Calculated properties

r2SCAN meta-GGA run on CaMg₂Zn (Cmcm) finished: permittivity at 633 nm (ε1) = -13, permittivity at 633 nm (ε2) = 9.6
r²SCAN+rVV10 run on RaPb3Cl8 (Pm-3m) finished: electron density of states mass = 1.1 m_e, effective density of conduction states at 300 K = 2.8e+19 per cm³, distance to the next conduction band = 0.84 eV, hole mass = 1.5 m_e, hole density of states mass = 3.2 m_e, effective density of valence states at 300 K = 1.4e+20 per cm³
r²SCAN+rVV10 run on PtSbTe₄ (P2/m) finished: mean Bader basin volume (Pt) = 21.3 Å³, mean Bader basin volume (Sb) = 24.4 Å³, mean Bader basin volume (Te) = 31.1 Å³
r²SCAN+U run on Sr3CoScO6 (R-3c) finished: electron mass (in the ab plane) = 10 m_e, electron mass (along c) = 7.6 m_e
r²SCAN+rVV10 run on Cs₄Ag₂SbP (Amm2) finished: field gradient Vzz (P) = -2.56 ×10²¹ V/m², field gradient's asymmetry (P) = 0.90
r2SCAN meta-GGA run on V2GaC (R3m) finished: mean Bader basin volume (V) = 9.6 Å³, mean Bader basin volume (Ga) = 17.5 Å³, mean Bader basin volume (C) = 10.3 Å³
r²SCAN+rVV10 run on NaSrPuCl6 (P-31c) finished: nearest neighbours (Pu–Cl) = 2.72 Å, nearest neighbours (Na–Cl) = 2.76 Å, nearest neighbours (Sr–Cl) = 2.90 Å
HSE06 hybrid DFT run on Bi5FeTi3O15 (Cm) finished: computed band gap = 3.61 eV; vs experimental value: Bi5FeTi3O15 (Aurivillius, Cmc21): optical gap 3.3 eV (direct allowed transition, polycrystalline film, approximate)